Calculated properties

Ta(SeO3)F3 [P3], (11-20) surface; r2SCAN+rVV10; surface energy 0.6 J/m²
Al2GaV [I4/mmm], (101) surface plane; r2SCAN+rVV10; surface energy 2.0 J/m²
LiSbTe2 [R-3m], (0001) surface; r2SCAN meta-GGA; surface energy 0.2 J/m²
CuMg2ScSe4 [Cm], (111) surface plane; r2SCAN meta-GGA; surface energy 0.4 J/m²
TiRe [Pm-3m], (110) surface; DFT (PBEsol); surface energy 3.0 J/m²
Ba38Bi16LaMoO16 [I4/mmm], (112) surface plane; r2SCAN+rVV10 (remark: perhaps lowered by a distortion); surface energy 0.6 J/m²
Ac4O5Te [P-3m1], (01-13) surface; r2SCAN meta-GGA; surface energy 0.7 J/m²
Ca3Fe2O12Te2 [I41/acd], (101) surface plane; r2SCAN meta-GGA; surface energy 1.1 J/m²
AgBa2O3 [Immm], (001) surface plane; r2SCAN+rVV10; surface energy 0.7 J/m²
CLa3Pb [Pm-3m], (310) surface plane; r2SCAN+rVV10; surface energy 1.1 J/m²
H4MnO8P2 [C2/c], (201) surface plane; r2SCAN+U+rVV10 (remark: perhaps lowered by a distortion); surface energy 0.2 J/m²
LaRh2Si2 [I4/mmm], (103) surface plane; r2SCAN meta-GGA; surface energy 1.4 J/m²